Calculations on the reaction IrF3* → IrF2* + F* on Al/Ir-terminated IrAl(110) with rev-vdW-DF2 (remark: further bonds break past the saddle) yield a r(Ir···F) of the scissile bond in the transition structure of 2.35 Å, a magnitude of the imaginary vibrational wavenumber at the saddle point, slab kept rigid of 143 cm^-1, a transition-state net Bader charge of the adsorbate of -1.69 e and an E_ZPE(TS) − E_ZPE(IS) of -0.04 eV.

With rev-vdW-DF2, we obtain for the dissociation of adsorbed IrF6 into adsorbed IrF5 and F on Ir(111) a r(Ir···F) of the scissile bond in the transition structure of 2.58 Å, a magnitude of the imaginary vibrational wavenumber at the saddle point, slab kept rigid of 115 cm^-1, a transition-state net Bader charge of the adsorbate of -1.37 e and an E_ZPE(TS) − E_ZPE(IS) of -0.01 eV.